WVSi<sub>4</sub> (P4/nmm, no. 129) by HSE03 → average DOS within approximately ±0.4 eV of the Fermi level 0.252 states/eV per atom
Au<sub>10</sub>ZnAg (C2/m, no. 12) by r2SCAN+D3(BJ) → average DOS within approximately ±0.4 eV of the Fermi level 0.266 states/eV per atom